{"compound": "amorphous 4:1:1 indium-gallium-zinc oxide", "system": "O atom (bonded to 2 In and 1 Ga; 3.55 Å from the defect) at an O vacancy (charge +2; the missing O was bonded to 2 In and 1 Ga; nearest metals In at 2.1 Å, In at 2.2 Å, Ga at 2.2 Å, In at 3.2 Å and In at 3.9 Å)", "method": "LAK on r2SCAN geometries", "remark": "such values missed their lab check; a learned potential made the glass", "¹⁷O quadrupole coupling constant (C_Q) [MHz]": 4.38}
{"compound": "amorphous InGaZnO4 with a low mass density of 5.53 g cm⁻³", "system": "O atom (bonded to 1 In, 1 Ga and 2 Zn; 2.71 Å from the defect) at an O vacancy holding one H (charge +1; as H on metal; the missing O was bonded to 1 In and 2 Ga; nearest metals Ga at 1.7 Å, In at 2.2 Å, Ga at 2.5 Å, Zn at 3.0 Å and Ga at 3.5 Å)", "method": "DFT-r2SCAN", "remark": "such values missed their lab check; a learned potential made the glass", "¹⁷O quadrupole coupling constant (C_Q) [MHz]": 1.26, "asymmetry parameter of the nuclear quadrupole interaction": 0.62}
{"compound": "amorphous 1:3:6 indium-gallium-zinc oxide", "system": "O atom (bonded to 1 Ga and 2 Zn at 1.85 to 1.94 Å) (the higher in coupling of 2 such), melt-quench model no. 3, without defects", "method": "r2SCAN with semicore states", "remark": "such values missed their lab check; a learned potential made the glass", "¹⁷O quadrupole coupling constant (C_Q) [MHz]": 5.81}
{"compound": "amorphous 1:3:2 indium-gallium-zinc oxide", "system": "O atom (bonded to 1 In and 2 Ga; 2.88 Å from the defect) at interstitial H (charge -1; as H on metal; nearest metals In at 1.7 Å, Zn at 1.9 Å, Ga at 2.3 Å, Ga at 2.9 Å and In at 3.3 Å)", "method": "DFT-r2SCAN", "remark": "such values missed their lab check; a learned potential made the glass; usually not the lowest form at this charge", "¹⁷O quadrupole coupling constant (C_Q) [MHz]": 3.29, "asymmetry parameter of the nuclear quadrupole interaction": 0.26}